Calculated properties

Calculations on an Al atom (in C2H6Al; bonded to 2 C, and to 2 F of the surface) of reacted AlMe2Cl (split into C2H6Al (on Al and F) and Cl (on Al)) on AlN(0001) with 3/4 ML of F (1 ML = one per top-layer Al atom) (1.00 nm⁻² coverage) with r2SCAN ΔSCF on r2SCAN+rVV10 geometries (remark: its lab check passed, but had no case like this; the slab has an unscreened polarization field; other products may be lower) yield a final-state component of the Al 2p3/2 CLS (referenced to the substrate line) of 0.87 eV.